Computed values

crystal, space group, theory, ρλ product along the least favorable axis [×10⁻¹⁶ Ω m²]
HfPd₆Zr, P6₃/mmc, DFT (r2SCAN), 43.4